Formula & Symmetry & System & Method & Result \\
\hline
aluminum arsenide & Cmcm & - & WC & average DOS within approximately ±0.2 eV of the Fermi level 0.416 states/eV per atom \\
PbCu8 & I4/mmm & - & r2SCAN & average DOS within approximately ±0.2 eV of the Fermi level 0.284 states/eV per atom \\
Bi2AuLiSe4 & P2/m & - & BEEF-vdW & average DOS within approximately ±0.2 eV of the Fermi level 0.099 states/eV per atom \\
NiAs-type titanium monotelluride & P63/mmc & at 3 GPa & r2SCAN & average DOS within approximately ±0.2 eV of the Fermi level 0.671 states/eV per atom; average band velocity magnitude at E_F 2.156 10⁵ m/s \\
BaCaSb & P4/nmm & - & r2SCAN & average DOS within approximately ±0.2 eV of the Fermi level 1.536 states/eV per atom \\
Ti2Ta3V3 & Immm & - & r2SCAN & average DOS within approximately ±0.2 eV of the Fermi level 1.451 states/eV per atom \\
MoP2 & Cmc21 & +1.6% biaxial strain in the (001) plane, other dimensions held & SG4 & average DOS within approximately ±0.2 eV of the Fermi level 0.178 states/eV per atom; E_strained − E_unstrained 10.43 meV/atom; avg. in-plane stress (+ = tension) 7.275 GPa \\
Bi2Sc2Cs2S & I4/mmm & - & optB88-vdW & average DOS within approximately ±0.2 eV of the Fermi level 0.301 states/eV per atom \\
Cd3N & P-6m2 & - & r2SCAN & average DOS within approximately ±0.2 eV of the Fermi level 0.512 states/eV per atom; average band velocity magnitude at E_F 5.064 10⁵ m/s \\
CuPbO2 & Cmmm & lattice parameters set to CaCuO2 values & r2SCAN & average DOS within approximately ±0.2 eV of the Fermi level 0.294 states/eV per atom \\
Co2WNb3Si4 & C2 & - & r2SCAN & average DOS within approximately ±0.2 eV of the Fermi level 0.505 states/eV per atom; Hill-averaged shear modulus G_H 144.7 GPa; VRH Young's modulus 360.4 GPa; Hill-averaged Poisson ratio 0.245; polycrystalline longitudinal sound velocity 7.149 km/s; polycrystalline shear wave velocity 4.154 km/s \\
Cu7Rh & P-6m2 & at 2.5 GPa & r2SCAN & average DOS within approximately ±0.2 eV of the Fermi level 0.369 states/eV per atom \\